DFT-PBEsol predicts that C interstitial at the Σ5 (310)[001] symmetric tilt grain boundary in CsCl-type RuAl (one segregated atom for every 0.84 nm² of boundary) (remark: not checked against measurements) has a segregation energy from an interstitial site in bulk RuAl (negative if bound) (most stable site) of -0.85 eV.
DFT-r2SCAN gives RuAl(110) / TiN(111) (Ti-terminated) coincidence interface containing interstitial N (1 solute per 1.64 nm², 13:21 surface unit cell match, twist angle 11.3°, TiN strain 1.7% and -1.2%) (remark: not checked against measurements; an idealized interface, with no sites tried inside the TiN) a segregation energy from an interstitial site in bulk RuAl (negative if bound) (most stable site) of -2.30 eV.
DFT-PBEsol predicts that interstitial F at the coincidence interface of RuAl(110) with Ta-terminated WC-type TaN(0001) (1 solute per 1.51 nm², 6:10 surface unit cell match, twist angle 24.7°, TaN strain 1.6% and -0.5%) (remark: not checked against measurements; an idealized interface, with no sites tried inside the TaN) has a segregation energy from an interstitial site in bulk RuAl (negative if bound) (most stable site) of -2.06 eV.
RPBE gives interstitial H at the metastable form of the coincidence interface of RuAl(110) with O-terminated α-quartz SiO2(0001) (1 solute per 1.26 nm², 10:6 surface unit cell match, twist angle 0°, SiO2 strain 1.1% and -1%) (remark: not checked against measurements; an idealized interface, with no sites tried inside the SiO2; the partner has distorted; the clean interface may be only metastable; the host has moments that may be an artifact; the interface was relaxed in a higher electronic state) a segregation energy from an interstitial site in bulk RuAl (negative if bound) (most stable site) of -1.12 eV.
RPBE predicts that interstitial hydrogen at the commensurate Ti(0001)/RuAl(110) interface (A = 1.26 nm² per solute, coincidence lattice of 10:18 surface meshes, azimuthal rotation 5.3°, Ti strained by -2.2% and -4.2%) (remark: not checked against measurements; an idealized interface, with no sites tried inside the Ti) has a segregation energy from an interstitial site in bulk RuAl (negative if bound) (most stable site) of -0.77 eV.